First-principles data

crystal & case & method & remark & shortest bond length between an N atom of the adsorbate and an Ta atom of the surface [angstrom] \\
\hline
atomic N adsorbed on θ-TaN(0001), with a full layer of NH in the places of the next N & adsorbate density 1.12 nm^-2 & rev-vdW-DF2 & an idealized termination; a bond of the surface opens & 2.09 \\